scheelite-type YVO4 (I41/a), uniaxial strain ε = -1.5% along [001]
functional: WC
theoretical band-gap energy: 2.86 eV
experiment: unstrained YVO4 (I41/amd): band gap 3.5 eV

RuInS4 (P21/c)
functional: PBEsol+DMFT
theoretical band-gap energy: 0.00 eV

C2H9N11O8 (C2/c), at 2 GPa
functional: HSE06+D3(BJ)
theoretical band-gap energy: 4.47 eV

BiOF, ultrathin sheet
functional: HSE06@PBE
theoretical band-gap energy: 5.18 eV

Mg2Cd3Hg3Se2Te6 (P1)
functional: GGA-PBEsol
remark: doubtful: the gap is so narrow that the bands may be crossed or inverted
theoretical band-gap energy: 0.13 eV

Ba2SnO4 (Fddd)
functional: DD-r²SCANH
theoretical band-gap energy: 5.45 eV

Sc2S3 (Fddd), at 1 GPa
functional: r²SCAN+D3(BJ)
theoretical band-gap energy: 1.25 eV
experiment: Sc2S3 (Fddd) at ambient pressure: band gap 2.8 eV

TeAsCl (P3m1)
functional: GW (G0W0 from r²SCAN)
theoretical band-gap energy: 1.87 eV